Computed values

DFT (PBEsol) gives Au2In3 (P-3m1) (remark: without LO-TO splitting) a highest zone-center phonon of 136 cm⁻¹.